DFT results

ScMgPt5Si2 (P4/mmm); r2SCAN; ħω_p: 3.38 eV; rms band velocity at the Fermi level: 3.97 ×10⁵ m/s; electrical resistivity times electron MFP: 19.5 ×10⁻¹⁶ Ω m²; min. plasma freq.: 3.12 eV; max. plasma freq.: 3.50 eV; ρ × λ (best axis): 18.1 ×10⁻¹⁶ Ω m²
Fr3CeF6 (C2/m); r2SCAN+U; average QTAIM charge of Fr: 0.93 e; average QTAIM charge of Ce: 2.29 e; average QTAIM charge of F: -0.85 e
Li3SnSiO4(BO3) (P21/m); HSE06; computed lowest direct bandgap: 5.64 eV; computed SOC-corrected band gap: 5.61 eV; computed lowest direct bandgap including spin-orbit interaction: 5.64 eV
dimanganese trisulfide (C2/m); r2SCAN; average QTAIM charge of Mn: 1.35 e; average QTAIM charge of S: -0.90 e